Simulation summary

Pd, (001) surface, 5.9 Å film by DFT (PBE) → DOS within ~0.2 eV of EF 2.375 states/eV per atom
NaCl, (110) surface, 8.0 Å film by HSE06@PBE → E_vac − E_CBM 1.80 eV [expt.: NaCl (Fm-3m): electron affinity 0.5 eV (single crystal, from Ag vacuum threshold minus Ag contact barrier, internal photoemission threshold)]
orthorhombic TiSi in Cmmm, (010) surface, 12.3 Å film by SevenNet-l3i5 (machine-learned potential) → surface energy 1.22 J m-2
rhombohedral AlBiO3 in R3c by HSE06@PBE → calculated VBM–CBM gap 4.04 eV